Calculated properties

Formula & Space group & Method & Shear modulus μ [GPa] & Elastic modulus [GPa] \\
\hline
ZnLaSrSbO$_{6}$ & No. 2 & r2SCAN & 62 & 164 \\
CsHfReN4 & R-3m & r2SCAN+rVV10 & 21 & 54 \\
CsAlO(TeO3) & Pnma & r2SCAN & 13 & 34 \\
Tl$_{2}$Si$_{3}$O$_{7}$ & No. 113 & r2SCAN & 31 & 79 \\
Ni$_{4}$YCaSi$_{4}$ & No. 65 & r2SCAN & 70 & 178 \\
Be2PoTe & P3m1 & r2SCAN+rVV10 & 38 & 94 \\
TaSnS$_{3}$ & No. 2 & r2SCAN+rVV10 & 20 & 52 \\
IrAsSe & No. 31 & r2SCAN+rVV10 & 96 & 241 \\
BeReCN & No. 186 & r2SCAN & 194 & 479 \\
Sn$_{2}$Ba$_{3}$As$_{4}$ & No. 14 & r2SCAN+rVV10 & 24 & 60 \\
Ti8Mo3Ge4C9 & R-3m & PBEsol & 136 & 336 \\
CdAg$_{2}$SiSe$_{3}$S & No. 8 & r2SCAN+rVV10 & 14 & 38 \\